First-principles data

amorphous Ga-Zn-O with Ga:Zn = 2:1, O atom (bonded to 3 Ga at 1.81 to 2.05 Å), defect-free, quenched sample 5 by LAK on r2SCAN geometries (remark: such values missed their lab check; a learned potential made the glass) → NQCC C_Q for ¹⁷O 4.10 MHz
wurtzite AlN, Mg_Al–Ti_Al center, charge 0, atom: N with 1 Ti at 1.87 Å, 2 Al at 1.88 Å and 1 Mg at 2.07 Å, 1.9 Å from the defect by HSE06 ΔSCF on r2SCAN geometries (remark: such values missed their lab check) → ΔEB(N 1s) relative to the perfect crystal -0.09 eV
the reaction HCOOH* → HCO* + OH* on Rh(111) precovered with 3.0 PF3 per nm², 1.01 nm² cell by RPBE//rev-vdW-DF2 (remark: not checked against measurements) → reaction energy for separately adsorbed reactants and products 0.43 eV
gaseous As(tBu)Cl2, name: (tert-butyl)dichloroarsine by binary-encounter-Bethe (BEB) theory on G0W0 levels//ωB97X-D3(BJ) (remark: not checked against measurements) → total ionisation cross section σ_ion for 70 eV electrons 22.4 Å², total ionisation cross section σ_ion for 100 eV electrons 21.4 Å², total ionisation cross section σ_ion for 200 eV electrons 16.5 Å², total ionisation cross section σ_ion for 500 eV electrons 9.42 Å², total ionisation cross section σ_ion for 1000 eV electrons 5.64 Å²
SF₆ adsorbed on bare hexagonal La₂O₃(0001), coverage 0.83 per nm², intact by rev-vdW-DF2//r2SCAN+rVV10 (remark: not checked against measurements; at best metastable, as a reacted form is lower in r2SCAN+rVV10) → electronic adsorption energy ΔE_ads, exothermic negative -0.21 eV
monoclinic Ga₂O₃, Be_Ga center, on the Ga site with 4 O neighbours at a mean 1.84 Å, net spin 2 μB at charge +1 and 1 μB at charge 0 by HISS (remark: the same atoms are lower as another defect; such values missed their lab check) → reorganisation energy λ for q = +1, starting at the q = 0 equilibrium geometry 1.45 eV, Huang–Rhys S of the final charge state +1 after a vertical transition at the geometry of charge state 0 36, effective vibrational energy ħΩ of the charge +1 state along the +1/0 configuration coordinate 35 meV, reorganisation energy λ for q = 0, starting at the q = +1 equilibrium geometry 1.62 eV, Huang–Rhys S of the final charge state 0 after a vertical transition at the geometry of charge state +1 37, effective vibrational energy ħΩ of the charge 0 state along the +1/0 configuration coordinate 39 meV
pristine (0001) facet of β-phase Si₃N₄, C atom (in C8H19N2Si; bonded to N and 3 C; one of 2 alike) of reacted SiH2(NHtBu)2 (split into C8H19N2Si (on N and Si), H (on Si) and 2 × H (on N)), coverage 0.67 per nm² by r2SCAN ΔSCF on r2SCAN+rVV10 geometries (remark: not checked against measurements; the surface is metastable, as it has a lower form; other products may be lower) → core-level C 1s binding-energy shift (relative to C bonded to N and 3 C in gaseous SiH2(NHtBu)2) 0.10 eV, initial-state part of the C 1s shift (relative to C bonded to N and 3 C in gaseous SiH2(NHtBu)2) 1.17 eV, final-state (screening) part of the C 1s shift (relative to C bonded to N and 3 C in gaseous SiH2(NHtBu)2) -1.07 eV
a single Rh adatom at an A step (with a square microfacet) of Hf(0001) by RPBE (remark: the slab's magnetism may be an artefact) → ΔE(terrace → step foot) -0.590 eV